Computed values

We ran HSE on AgSbF<sub>6</sub> (space group R-3, rhombohedral) and found that its calculated least direct gap is 4.29 eV.

We ran HSEsol on Sr<sub>2</sub>PdN<sub>2</sub> (strontium palladium nitride) (space group Cmc2<sub>1</sub>, orthorhombic) and found that its calculated least direct gap is 1.77 eV, its density is 6.60 g/cm³ and its energy above competing phases is 210 meV/atom.

When Fr<sub>4</sub>SnTe<sub>2</sub>Se (space group Cm, monoclinic) is calculated with HSE, the calculated least direct gap is 2.50 eV.

We ran HSE on Cs<sub>2</sub>KYI<sub>6</sub> (cesium potassium yttrium iodide) (space group Fm-3m, cubic) and found that its calculated least direct gap is 4.33 eV.

When CuSi<sub>2</sub>N<sub>3</sub> (space group Cmc2<sub>1</sub>, orthorhombic) is calculated with r²SCAN, the calculated least direct gap is 2.32 eV.

We ran HSE on CaBiO<sub>2</sub>Cl (space group P2<sub>1</sub>/m, monoclinic) and found that its calculated least direct gap is 4.96 eV.

We ran HSE on Ba<sub>2</sub>SrWO<sub>6</sub> (barium strontium tungsten oxide) (space group F-43m, cubic) and found that its calculated least direct gap is 4.12 eV.

We ran HSE on Cs<sub>2</sub>In<sub>2</sub>Br<sub>5</sub>Cl (space group I4mm, tetragonal) and found that its calculated least direct gap is 1.99 eV.

When PtIn<sub>6</sub>Ga<sub>2</sub>O<sub>8</sub> (platinum indium gallium oxide) (space group Fm-3m, cubic) is calculated with HSE, the calculated least direct gap is 1.66 eV.

We ran HSE on Cs2ZnMn2S4 (space group P42/nnm) and found that its calculated least direct gap is 3.69 eV.

When RbErZnO3 (space group P63/mmc) is calculated with HSE (remark: 4f levels left out), the calculated least direct gap is 4.30 eV.

When LiCuCr<sub>2</sub>S<sub>4</sub> (lithium copper chromium sulfide) (space group Imma, orthorhombic) is calculated with r²SCAN, the calculated least direct gap is 0.94 eV.

When Rb2CuAuBr6 (space group C2/m) is calculated with HSEsol, the calculated least direct gap is 1.36 eV, the calculated band gap with spin-orbit coupling is 1.32 eV, the density is 4.79 g/cm³ and the energy above competing phases is 0 meV/atom.

When BaPbI2Cl2 (space group P-4m2) is calculated with HSE06+D3, the calculated least direct gap is 3.60 eV, the density is 5.05 g/cm³ and the energy above competing phases is 146 meV/atom.

We ran HSE on Ba2AgBSe4 (space group C222) and found that its calculated least direct gap is 1.98 eV.

We ran r²SCAN+rVV10 on Rb<sub>2</sub>MgNiBr<sub>6</sub> (rubidium magnesium nickel bromide) (space group P-3m1, trigonal) and found that its calculated least direct gap is 1.97 eV.

Measurements on CdSe (F-43m) find a band gap of 1.7 eV (sphalerite, 300 K, direct). When sphalerite-type CdSe is calculated with HSE, the calculated least direct gap is 1.52 eV.

When K<sub>3</sub>LaTe<sub>6</sub> (potassium lanthanum telluride) (space group R-3c, rhombohedral) is calculated with r²SCAN+rVV10, the calculated least direct gap is 0.75 eV.

When O<sub>4</sub>N<sub>3</sub>H<sub>9</sub>S<sub>2</sub> (space group P1, triclinic) is calculated with r²SCAN+D4, the calculated least direct gap is 5.10 eV.

We ran r²SCAN+U+rVV10 on MnMoO<sub>4</sub>·H<sub>2</sub>O (space group P-1, triclinic) and found that its calculated least direct gap is 2.98 eV.

We ran HSE on Fr<sub>2</sub>BiNpO<sub>6</sub> (francium bismuth neptunium oxide) (space group Fm-3m, cubic) and found that its calculated least direct gap is 2.66 eV.

When Ba<sub>3</sub>Hf<sub>2</sub>GeO<sub>9</sub> (space group P-3m1, trigonal) is calculated with r²SCANh, the calculated least direct gap is 5.70 eV, the calculated band gap with spin-orbit coupling is 5.41 eV, the density is 8.09 g/cm³ and the energy above competing phases is 34 meV/atom.

We ran HSE on Sr<sub>2</sub>MgBi<sub>2</sub> intermetallic (space group Cmc2<sub>1</sub>, orthorhombic) and found that its calculated least direct gap is 1.01 eV.

We ran HSE on Rb<sub>2</sub>LiIrI<sub>6</sub> (rubidium lithium iridium iodide) (space group P-3m1, trigonal) and found that its calculated least direct gap is 2.59 eV.

When KInGe<sub>2</sub>O<sub>6</sub> (space group C2/c, monoclinic) is calculated with r²SCAN, the calculated least direct gap is 3.34 eV.

In the lab, FeSi2 (Cmce) shows a smallest direct gap of 0.89 eV (β, 85 K, optical measurements). We ran HSE on orthorhombic FeSi<sub>2</sub> and found that its calculated least direct gap is 1.69 eV.

When Si<sub>2</sub>AsPH<sub>2</sub> (space group Pm, monoclinic) is calculated with r²SCAN, the calculated least direct gap is 2.53 eV.

We ran HSE on defect chalcopyrite CdAl<sub>2</sub>Te<sub>4</sub> and found that its calculated least direct gap is 2.57 eV.

When NaSrSb (sodium strontium antimonide) (space group Pnma, orthorhombic) is calculated with HSE, the calculated least direct gap is 1.74 eV.

We ran HSE on InSnTe (indium tin telluride) (space group R-3m, rhombohedral) and found that its calculated least direct gap is 0.33 eV.

We ran GGA-PBE on Na<sub>5</sub>AlO<sub>4</sub> (sodium aluminum oxide) (space group Pmmn, orthorhombic) and found that its calculated least direct gap is 2.38 eV.

When CsAg3TiO4 (space group P-43m) is calculated with HSE, the calculated least direct gap is 2.59 eV.